DFT results

Crystal, Case, Functional, Remark, Result
atomic O on the Al-terminated θ-CuAl2(001) surface, "O coverage 9.6 atoms/nm² (7 per cell), most weakly bound adatom at its most stable site, the rest staying adsorbed", rev-vdW-DF2, "the layer reconstructs the surface, and other reconstructions may be lower", "O local vibrational mode (LVM) frequency, lowest of three, host frozen 291 cm^-1; middle of the three vibrational frequencies of O (host atoms fixed) 384 cm^-1; O vibrational frequency (highest of three modes, frozen lattice) 641 cm^-1"
transition state of oxygen in-diffusion at the Ni–Si-terminated NiSi(111) surface, "axes b < a < c, the most weakly bound atom of an adsorbed layer of 5.2 O atoms/nm² (4 per cell), with the others left on the surface, between its most stable site on the surface and that up to 2.15 Å deep", rev-vdW-DF2, "the layer reconstructs the surface, and other reconstructions may be lower; rough, as the saddle is mainly a motion of other atoms; the saddle leads to a state with a displaced host atom", lower of the two O vibrational frequencies perpendicular to the path (host atoms fixed) 267 cm^-1; higher of the two O vibrational frequencies perpendicular to the path (host atoms fixed) 575 cm^-1
single O atom inserted into amorphous WSi2, "1.76, 1.77 and 1.77 Å from nearby silicon atoms, at one cell's lowest-energy site", r2SCAN, a learned potential made the glass, "ν_min of the three O modes (host fixed) 295 cm^-1; O vibrational frequency (host atoms fixed, middle of three modes) 562 cm^-1; O vibrational frequency (frozen host, highest of three modes) 617 cm^-1"
atomic O adsorbate on the Si-terminated NbSi2 (10-12) facet, "1.0 O/nm², most stable site", rev-vdW-DF2, -, "O local vibrational mode (LVM) frequency, lowest of three, host frozen 301 cm^-1; middle of the three vibrational frequencies of O (host atoms fixed) 355 cm^-1; O vibrational frequency (highest of three modes, frozen lattice) 547 cm^-1"